When TaRuFeAl (F-43m) is calculated with PET-OMat-S+D3(BJ) (machine-learned potential), the bulk modulus is 237 GPa.
We ran PET-OMat-S (machine-learned potential) on Mg2RhAl3 intermetallic (R-3m) and found that its bulk modulus is 96 GPa.
When magnesium scandium sulfide (MgScS2) (R-3m) is calculated with PET-MAD-S 1.6 (machine-learned potential), the bulk modulus is 94 GPa.
When NiCuAl2 intermetallic (Fm-3m) is calculated with PET-OMat-S (machine-learned potential), the bulk modulus is 140 GPa.
We ran MACE-MPA-0 (machine-learned potential) on YWO4 (Cmmm) and found that its bulk modulus is 169 GPa.
When TaCo4Al3 intermetallic (I4/mmm) is calculated with GGA-PBEsol, the bulk modulus is 203 GPa.
We ran SevenNet-0 (machine-learned potential) on Ru2AuAl3 (P4/mmm) and found that its bulk modulus is 135 GPa.
We ran GGA-PBEsol on scandium gallium oxide (Sc3GaO) (Pmmm) and found that its bulk modulus is 99 GPa.
We ran MACE-MPA-0 (machine-learned potential) on hafnium zirconium titanium oxide (Hf2ZrTiO2) (C2/m) and found that its bulk modulus is 174 GPa.
When zinc cadmium mercury telluride (Zn3CdHg4Te8) (Cm) is calculated with Stillinger-Weber (force field), the bulk modulus is 47 GPa.
We ran GGA-PBEsol on Rh12CoNi3 (P4/mmm) and found that its bulk modulus is 267 GPa.
We ran EAM (force field) on W3Ta2MoAl2 (Pm) and found that its bulk modulus is 234 GPa.
We ran r²SCAN on Ca2Y4Au4ZnAgIn6 (Imm2) and found that its bulk modulus is 75 GPa.
We ran GGA-PBEsol on In3BNP3 (Cm) and found that its bulk modulus is 94 GPa.
We ran HSE on CoMg4 (Pm-3m) and found that its bulk modulus is 46 GPa.
When Ag4Ga4Se7S (P1) is calculated with GGA-PBEsol, the bulk modulus is 60 GPa.
We ran GGA-PBEsol on Fe3Co4 (I4/mmm) and found that its bulk modulus is 224 GPa.
When Zr2Nb2Pd intermetallic (I4/mmm) is calculated with GGA-PBEsol, the bulk modulus is 152 GPa.
We ran PET-OMAD-S (machine-learned potential) on titanium niobium germanide (Ti2NbGe6) (C222) and found that its bulk modulus is 127 GPa.
When RuCo2Cu intermetallic (I-4m2) is calculated with MACE-MPA-0 (machine-learned potential), the bulk modulus is 192 GPa.
We ran PET-MAD-S 1.6 (machine-learned potential) on SnGe8C (R3m) and found that its bulk modulus is 67 GPa.
We ran r²SCAN on magnesium silver indium selenide (MgAgInSe3) (Cm) and found that its bulk modulus is 50 GPa.
We ran GGA-PBEsol on In3PAsSb (Pm) and found that its bulk modulus is 53 GPa.
When VGa2Al8 (P-1) is calculated with GGA-PBEsol, the bulk modulus is 90 GPa.